Simulation summary

Ta₅Cr₄Ru [#123] by r2SCAN meta-GGA => net magnetic moment 0.00 μB per atom
V₄InGeC₂ [#187] by r2SCAN meta-GGA (remark: metallic, and in good metals electrons carry most of the heat) => bulk over shear modulus 1.63, longitudinal sound speed 6.91 km/s, transverse sound speed 4.01 km/s, mean sound speed 4.45 km/s, Debye temperature 572 K, minimum lattice thermal conductivity 1.5 W/(m K)
Hf₅NbRu₆ [#71] by r2SCAN meta-GGA => colour CIELAB (L*) 77, colour CIELAB (a*) 1, colour CIELAB (b*) 1, colour CIELAB (C*) 2
Cu₃InSe₄ [#121] by r2SCAN meta-GGA => wavelength (dip in reflectance) 630 nm, reflectance (dip in reflectance) 3 %